First-principles data

S<sub>C</sub> in rhombohedral graphite (C) (1 in every 64 substituted) was studied in r2SCAN+rVV10, where its lattice constant a equals 2.463 Å and its average distance from the impurity site to the 3 nearest atoms equals 1.718 Å.
V8Mo (I4/mmm) was studied in MACE-MPA-0 (machine-learned potential), where its formation energy equals -0.03 eV per atom.
FeNb<sub>2</sub>O<sub>6</sub> (C2/m) was studied in HSE06, where its formation energy equals -2.57 eV per atom.
Within r²SCAN, Zn<sub>Ga</sub> in Mn<sub>2</sub>IrGa (P4/mmm) (1 in every 8 substituted) (remark: not the ground state; doubtful: it relaxed to a cell whose proportions differ from the given one's by over 8%) is found to have a density of states N(E) averaged over approximately E<sub>F</sub> ± 0.4 eV of 0.479 states/eV per atom, a spin polarisation of the electronic states near the Fermi level of -24.22 %, a total spin magnetic moment of the cell of 64.44 μB and a largest local magnetic moment (spin contribution) of 3.904 μB.
Within MS-PBEl, a neutral Si-on-Bi antisite in Sc5Si2Bi (Fmmm) (32-atom cell) is found to have a density of states N(E) averaged over approximately E<sub>F</sub> ± 0.4 eV of 1.065 states/eV per atom.
Within r²SCAN, a sheet of CuZnBi (Cmcm) (1 layer) (remark: doubtful) is found to have an electron work function of 3.94 eV.
Mo<sub>2</sub>Ru<sub>4</sub>CuAl (R-3m) was studied in r2SCAN+SOC, where its density of states N(E) averaged over approximately E<sub>F</sub> ± 0.4 eV equals 0.358 states/eV per atom.
A neutral Cu vacancy in CuTiZrS4 (Imma) (28-atom cell) was studied in HSE06, where its density of states N(E) averaged over approximately E<sub>F</sub> ± 0.4 eV equals 0.347 states/eV per atom.
Within r2SCAN+D3(BJ), neutral Y<sub>Li</sub> in LiYF<sub>4</sub> (I4<sub>1</sub>/a) (24-atom supercell, referenced to the pure elements) is found to have a formation energy E<sub>f</sub> of 3.41 eV.
Sn substituting for Al in cubic Laves phase LaAl2 (Fd-3m) (1 in 32) was studied in r²SCAN, where its ΔE<sub>sub</sub> equals -0.15 eV.
TlHCl<sub>2</sub> (P2<sub>1</sub>/m) was studied in SCAN+rVV10, where its harmonic average of the effective mass of holes over crystal directions equals 0.953 m0.
Within r²SCAN, Hg<sub>Al</sub> in FeCoAl<sub>2</sub> (P4/mmm) (biaxial ε<sub>∥</sub> = +2.25% on (001), 12.5% Hg) (remark: doubtful) is found to have a density of states N(E) averaged over approximately E<sub>F</sub> ± 0.4 eV of 0.548 states/eV per atom, a spin polarisation of the electronic states near the Fermi level of -39.33 %, a total spin magnetic moment of the cell of 8.254 μB and a largest local magnetic moment (spin contribution) of 2.699 μB.
Ag<sub>3</sub>BrI<sub>2</sub>(0 1 0) surface (Imm2) (film thickness 13.5 Å) was studied in HSE06, where its calculated bandgap equals 2.66 eV.
Neutral Zr<sub>Ti</sub> in ZrTiSi (P4/nmm) (calculated in a cell of 24 atoms) was studied in GGA-PBEsol, where its density of states N(E) averaged over approximately E<sub>F</sub> ± 0.4 eV equals 0.811 states/eV per atom.
Within r2SCAN+SOC, ZrPtZn<sub>2</sub> (F-43m) is found to have a density of states N(E) averaged over approximately E<sub>F</sub> ± 0.2 eV of 0.389 states/eV per atom and a ⟨v<sub>F</sub>⟩ of 3.410 10⁵ m/s.
Within RPA@r2SCAN, TaMo3W2Al2 (I4mm) is found to have an energy of mixing ΔE<sub>mix</sub> (reference states: Ta<sub>2</sub>WAl and Mo<sub>2</sub>WAl, both in space group P4/mmm) of 25.28 meV per atom.
Zr substituting for Ba in Ba4BiSe2 (I41/amd) (1 in 16) was studied in PET-OMAD-S (machine-learned potential), where its ΔE<sub>sub</sub> equals 3.11 eV.
A thin film exposing the (0001) face of Ag<sub>3</sub>Sn (ca. 7 Å thick, outermost tin exchanged for bismuth) was studied in GGA-PBEsol, where its mean distance to the closest neighbouring atom equals 2.900 Å, its height difference Δz between the highest and lowest atoms equals 5.489 Å and its nearest-neighbour distance from a substitution site to the rest of the slab equals 2.999 Å.
Al<sub>Zn</sub> (12-fold site) in Hf<sub>3</sub>Zn<sub>3</sub>N (Fd-3m) (1 in every 12 substituted) was studied in GGA-PBEsol, where its density of states N(E) averaged over approximately E<sub>F</sub> ± 0.4 eV equals 0.569 states/eV per atom.
W<sub>Si</sub> (site 4 of 8) in 24R-SiC (12.5% W-doped) was studied in vdW-DF2 (remark: doubtful), where its total spin magnetic moment of the cell equals 0.000 μB.
CoI2O6 (P21) was studied in r²SCAN, where its largest local magnetic moment (spin contribution) equals 2.632 μB.
Within r²SCAN, neutral Vac<sub>Al</sub> (site 2 of 2) in ordered In<sub>0.25</sub>Ga<sub>0.25</sub>Al<sub>0.5</sub>P (R3m) (calculated in a cell of 32 atoms) (remark: doubtful: the moment doesn't fit the electron count, so bands are partly filled on this k-mesh) is found to have a total spin magnetic moment of the cell of 1.655 μB and a largest local magnetic moment (spin contribution) of 0.253 μB.
zinc blende CdS was studied in LDA, where its calculated bandgap equals 0.88 eV. Experimentally, it has a band gap of 2.42 eV (sphalerite, 298 K).
The (11-20) surface of Ba4SSe3 (R-3m) (11.5 Å film) was studied in SOGGA, where its electron affinity (EA) equals 2.24 eV.